Formula	Symmetry	Case	Theory	Remark	Result
dissociative electron attachment to gas-phase MoO2Cl(NH2) forming NH2⁻ and MoO2Cl	-	-	PBE0-D3(BJ)//ωB97X-D3(BJ)	not checked against measurements	thermochemical threshold at 0 K 3.35 eV
single F-for-O substitution in an amorphous oxide with cation composition In:Ga:Zn = 2:1:1	-	site: O, original bonds: O–Ga 1.86 Å, O–Ga 1.90 Å, O–In 2.05 Å	HSE	a learned potential made the glass; not checked against measurements; one site in one model; includes a lasting rearrangement of the glass	trap depth Ec − Et (+1/-1) -0.23 eV
dissociative attachment process e + TiCl3(NH2) → Cl + TiCl2(NH2)⁻ in the gas phase	-	-	PBE0-D3(BJ)//ωB97X-D3(BJ)	not checked against measurements	thermochemical threshold at 0 K 2.72 eV
H diffusion in θ-CuAl2 toward the Al-terminated (001) surface	-	H coverage 9.6 atoms/nm² (7 per cell), most weakly bound atom moving from its most stable subsurface site (depth ≤ 2.15 Å) to its most stable surface site, the rest staying adsorbed	rev-vdW-DF2	not checked against measurements; the saddle leads to a state with another adatom moved	Ea (overall, without ZPE) 0.42 eV; shift in activation energy due to zero-point vibrations -0.09 eV; kinetic prefactor (300 °C) 1.1e+13 s⁻¹
diamond cubic Si	Fd-3m	Pt on Si's site next to interstitial O, charge +1, spin 1/2, about Cs symmetry, nucleus: Si with 4 Si at 2.35 to 2.37 Å, 6.03 Å from the atom with the most spin, mean of 2 alike	HSE	probably depends on the cell's size	net spin within the atom's Voronoi cell 0.019 electrons; PAW-sphere s spin population of the atom 0.001 electrons; integrated p spin density inside the atomic PAW sphere 0.008 electrons; d-orbital spin population in the atom's PAW sphere 0.001 electrons
O-transfer step from adsorbed O3 to the Cu(111) surface, O3* → O2* + O*	-	-	harmonic transition-state theory on rev-vdW-DF2	this method missed its lab check on barriers; it probably has a faster way to split	log10 of the forward rate constant in s⁻¹ at 200 °C 12.7; log10 of the forward rate constant in s⁻¹ at 300 °C 12.8; log10 of the forward rate constant in s⁻¹ at 400 °C 12.8; log10 kb (s⁻¹ per site, unit coverages) at 300 °C -1.1; log10 of the reaction probability per gas-surface collision at 300 °C 0.0
interstitial hydrogen close to the interface of a HfO2/SiO2 bilayer on (001)-oriented Si0.5Ge0.5 biaxially strained to the Si lattice constant	-	3.0 Å into the amorphous SiO2 from interface 2, the first interface of SiO2 with HfO2, bonded to 1 O at charge +1, bonded to 1 Si at charge -1	TASK	one site in one model; one charge is only metastable; a lower state of another sort isn't counted; the same calculation in HSE06 missed its lab check	Fermi level position above the Si0.5Ge0.5 VBM where the stable charge state changes between +1 and -1 -0.75 eV
amorphous gallium zinc oxide with an atomic Ga:Zn ratio of 1:1	-	Zn atom (bonded to 4 O; 3.97 Å from the defect) at an O vacancy (charge 0; the missing O was bonded to 1 Ga and 2 Zn; nearest metals Ga at 1.4 Å, Zn at 1.6 Å, Zn at 2.2 Å, Ga at 3.1 Å and Ga at 3.5 Å)	r²SCAN	not checked against measurements; a learned potential made the glass; with the core hole its sign may differ	initial-state Zn 1s core-level binding energy shift relative to the Zn average in the defect-free film -0.08 eV; initial-state Zn 1s core-level binding energy shift relative to the same atom in the defect-free structure 0.26 eV
interstitial C at the coincidence interface of Si-terminated CoSi2(111) with N-terminated wurtzite AlN(000-1)	-	1 solute per 1.10 nm², 9:13 surface unit cell match, twist angle 13.9°, AlN strain 0.7% and 0.7%	GGA-PBEsol	the same calculation in r2SCAN missed its lab check; an idealized interface, with no sites tried inside the AlN; the conductor would break within itself first; includes a transfer of charge that parted faces wouldn't have	change in Griffith work of interfacial separation per solute atom (Rice-Wang, negative if embrittling), solute on the AlN fracture surface -3.15 eV
Sc2C3	I-43d	-	rev-vdW-DF2	not checked against measurements; has imaginary modes	ΔGf(200 °C), harmonic approximation -0.440 eV atom⁻¹; ΔGf(300 °C), harmonic approximation -0.446 eV atom⁻¹; ΔGf(400 °C), harmonic approximation -0.453 eV atom⁻¹
Pt2ZrIn	Fm-3m	crystal structure from r2SCAN	HSE	the lattice has imaginary phonons at 295 K in one or more functionals	ρ₀λ product (constant mean free path approximation) 10.4 ×10⁻¹⁶ Ω m²
a-InGaZnO4 obtained at a quenching rate of 270 K ps⁻¹	-	O atom (bonded to 2 In, 1 Ga and 1 Zn at 1.86 to 2.35 Å), quenched sample no. 3, free of defects	r2SCAN with semicore states	such values missed their lab check; a learned potential made the glass	¹⁷O quadrupolar coupling constant C_Q -1.87 MHz
gas-phase reaction RhCl2 → RhCl + Cl	-	-	PBE0-D3(BJ)	not checked against measurements; spin-orbit coupling is treated only roughly	bond dissociation enthalpy (BDE) at 298 K 316.5 kJ mol⁻¹; entropy of reaction at 298 K and 1 bar 123 J/(mol K)
Si2N2O	Cmc2_1	missing silicon atom, charge -4, atom: N with 2 Si at 1.59 Å, 1.6 Å from the defect	HSE06 ΔSCF on r2SCAN geometries	such values missed their lab check	N 1s core-electron binding energy shift (ΔCEBE) relative to the pristine lattice -5.68 eV
dissociation of adsorbed H2 into 2 H adatoms on Ru(0001) at an acetylacetonate coverage of 1.9 nm⁻²	-	1.59 nm² cell, acac: acetylacetonate	harmonic transition-state theory on rev-vdW-DF2	this method missed its lab check on clean surfaces' barriers; an adsorbed state may be short-lived	log10 of the forward rate constant in s⁻¹ at 200 °C 12.3; log10 of the forward rate constant in s⁻¹ at 300 °C 12.5; log10 of the forward rate constant in s⁻¹ at 400 °C 12.7
W_3 cluster on 1L-WSe2	-	most favorable adsorption geometry found, cluster unreacted with the surface	rev-vdW-DF2	the same calculation in r2SCAN+rVV10 missed its lab check	energy per atom relative to the bulk metal 4.44 eV; per-atom atomization energy of the supported cluster, to free atoms and the bare surface 4.29 eV
amorphous indium zinc oxide with an atomic In:Zn ratio of 1:3	-	O atom (bonded to 2 In and 2 Zn at 1.98 to 2.18 Å), quenched sample no. 2, free of defects	HSE06 on r2SCAN geometries	such values missed their lab check; a learned potential made the glass	¹⁷O quadrupolar coupling constant C_Q 3.37 MHz
a-HfO2 with an OH site density of 6.7 sites/nm²	-	reaction Hf(NMe2)4 → HfC8H24N4(H)* (in which the surface's O-H bond parts, with what it took from the surface in brackets; Hf(NMe2)4 = tetrakis(dimethylamido)hafnium) at a full inhibitor layer of hexafluoroacetylacetone (enol) (bound by Hhfac + OH* → C5HO2F6* + H2O; 2.5 per nm²), 1.19 nm² supercell	optB88-vdW//r2SCAN+rVV10	not checked against measurements; an unconfirmed saddle; one patch of a glass that a learned potential made	TS energy relative to separated reactants -0.05 eV; Ea from the adsorbed state 0.86 eV; inhibitor-induced shift in transition-state energy (inhibited minus uninhibited surface, each at its best site) 2.23 eV
polar orthorhombic (Pca21) HfO2 with Al on 12.5% of the cation sites and compensating vacancies on 3.12% of the O sites, with the dopants filling adjacent cation planes in turn, normal to the polar phase's a axis	-	stress-free, Hf28Al4O62 cell, uniform polarization reversal through the tetragonal structure	HSE06 on r2SCAN+rVV10 geometries	not checked against measurements; the tetragonal structure is distorted	transition-state energy for polarization switching, relative to the initial polar state 46.5 meV per formula unit
reaction Mo(N(CH3)2)4* + H* → Mo(N(CH3)2)3* + HN(CH3)2* on Si-terminated tetragonal MoSi2(112)	-	-	harmonic transition-state theory on RPBE//rev-vdW-DF2	the path may rise further; only an estimate, as no saddle converged	log10 of the forward rate constant in site⁻¹ s⁻¹ at 200 °C and unit coverages -4.0; log10 of the forward rate constant in site⁻¹ s⁻¹ at 300 °C and unit coverages -1.5; log10 of the forward rate constant in site⁻¹ s⁻¹ at 400 °C and unit coverages 0.3; log10 kb (s⁻¹ per site, unit coverages) at 300 °C -22.1
amorphous oxide with a metal composition of In:Ga:Zn = 2:3:1	-	O atom (bonded to 1 In and 2 Ga; 3.50 Å from the defect) at interstitial H (charge -1; as a hydroxyl; nearest metals Ga at 2.3 Å, Ga at 2.4 Å, Ga at 2.5 Å, In at 2.5 Å and In at 2.8 Å)	LAK on r2SCAN geometries	such values missed their lab check; a learned potential made the glass; it may ionize in a larger cell; metals trap two of the electrons, and in HSE06 such forms are almost never as stable as charge +1; the sign means little, as η is near 1	¹⁷O quadrupolar coupling constant C_Q 4.76 MHz
InAs	-	substitutional hafnium impurity at the indium site, charge +1, defect conc. 1E20 cm-3, w/o free-carrier scattering	PBEsol (partly with r2SCAN force constants) + T-matrix and Boltzmann transport	the same calculation in r2SCAN missed its lab check on dopants that give free carriers; the defect's scattering is probably a little low; the host's gap nearly or wholly closes in this functional	reduction in lattice thermal conductivity at 300 K 39 %; 300 K thermal resistivity rise due to defects 31 m K/kW
atomic F adsorbed on Al-terminated RuAl(100) precovered with 11.2 F per nm²	-	surface cell area 1.07 nm²	rev-vdW-DF2	this method missed its lab check on clean surfaces; the surface itself rearranges; the layer rearranges into a higher form than its reference, and a lower one may exist	adsorption energy (negative values indicate binding) -5.03 eV; change in adsorption energy relative to the clean surface (positive = weaker binding) 0.90 eV
pseudomorphic Pt on Mg(0001)	-	-	rev-vdW-DF2	the same calculation in r2SCAN+rVV10 missed its lab check on wetting	energy per atom to add ML 1, referenced to strain-free bulk metal (negative if wetting) 0.01 eV; energy per atom to add ML 2, referenced to strain-free bulk metal 0.95 eV; energy per atom to add ML 3, referenced to strain-free bulk metal 0.15 eV; Δγ for the first monolayer, bulk-metal reference 0.03 J m-2; energy of the substrate-capped first monolayer relative to the uncapped overlayer, per film atom -1.07 eV
rock salt GaN with Er on 16.7% of the cation sites	-	stress-free, one quasi-random Ga40Er8N48 cell	r²SCAN	the same calculation in r2SCAN+rVV10 missed its lab check	E − Ewz 677.2 meV per formula unit
isolated neutral P–As diatomic system	-	ΔE = E_pair − ΣE_atom, lowest electronic state identified	scalar-relativistic MP2	not checked against measurements	interatomic potential energy U(r) at r = 1.8 Å -3.408 eV; interatomic potential energy U(r) at r = 2 Å -4.246 eV
SiClCH3(a) → CH3(a) + SiCl(a) at the Si-terminated WSi2(112) surface, tetragonal polymorph	-	-	harmonic transition-state theory on RPBE//rev-vdW-DF2	the surface itself rearranges; a much lower path may exist	log10 of the forward rate constant in s⁻¹ at 200 °C -1.2; log10 of the forward rate constant in s⁻¹ at 300 °C 1.2; log10 of the forward rate constant in s⁻¹ at 400 °C 2.9; log10 kb (s⁻¹ per site, unit coverages) at 300 °C -1.1
H loss from HCN⁺ to give CN⁺ in the gas phase	-	parent molecule: hydrogen cyanide	ωB97M-V//ωB97X-D3(BJ)	not checked against measurements	ΔE_diss(0 K) 6.11 eV
gaseous BMe2(OSiH3)	-	name: dimethyl(siloxy)borane	binary-encounter-Bethe (BEB) theory on Hartree-Fock orbitals with an ωB97M-V threshold	not checked against measurements	total EI cross section (12 eV) 0.176 Å²; total EI cross section (15 eV) 1.02 Å²; total EI cross section (20 eV) 3.89 Å²; total EI cross section (30 eV) 8.26 Å²; total EI cross section (50 eV) 11.9 Å²; total EI cross section (70 eV) 12.7 Å²
amorphous Si3N4 with 4.3 NH2 and 4.3 NH per nm²	-	adsorbed product of the step N-H* + Hf(NMe2)4 → N-Hf(NMe2)3* + HNMe2, coverage 0.86 per nm²	r2SCAN on r2SCAN+rVV10 geometries	one small patch, and a learned potential made the glass; the surface is metastable, as it has a lower form; the product may have lower forms	vacuum-level shift upon adsorption (vs. the adsorbate-free surface) -0.02 eV
SiHMe(OEt)2 adsorbed on α-cristobalite SiO2(101) with 4.9 single silanols per nm²	-	coverage 0.61 per nm², intact	rev-vdW-DF2//r2SCAN+rVV10	the same calculation in r2SCAN+rVV10 missed its lab check	E_ads (negative for stable adsorption) -0.99 eV
alpha-Al2O3	-	substitutional gallium impurity at the aluminum site, neutral charge state, defect density 1×10²⁰ cm⁻³	PBEsol (partly with r2SCAN force constants) + T-matrix and Boltzmann transport	the same calculation in r2SCAN missed its lab check	mean phonon-defect scattering rate τ⁻¹ at 2 THz from the mass perturbation VM alone 0.24 ns⁻¹; mean phonon-defect scattering rate τ⁻¹ at 3 THz from the mass perturbation VM alone 1.6 ns⁻¹; mean phonon-defect scattering rate τ⁻¹ at 4 THz from the mass perturbation VM alone 8.2 ns⁻¹; mean phonon-defect scattering rate τ⁻¹ at 6 THz from the mass perturbation VM alone 130 ns⁻¹; mean phonon-defect scattering rate τ⁻¹ at 8 THz from the mass perturbation VM alone 77 ns⁻¹; mean phonon-defect scattering rate τ⁻¹ at 12 THz from the mass perturbation VM alone 35 ns⁻¹